At the DFT (LDA) level, a neutral N-on-Al antisite defect (NAl) in AlBN2 (P3m1, No. 156) (36-atom cell) shows a calculated largest spacing between adjacent energy levels near the Fermi level of 1.817 eV and a calculated HOMO-LUMO energy gap ΔEHL of 1.817 eV.

According to DFT-r2SCAN, a Zn substitutional on Ni (ZnNi) (site 3 of 4) in Sc2Ni9Ga (P4/mmm, No. 123) (1 in 36) (remark: doubtful: two programs disagree under PBEsol) has a net μ_spin per cell of 6.566 μ_B.

At the DFT-r2SCAN level, Ca4MgGa3 (P4/mmm, No. 123) shows an a of 5.286 Å and a lattice parameter c of 7.302 Å.

According to HISS, Hf2AlN (R-3m, No. 166) has a calculated Eg of 0.00 eV.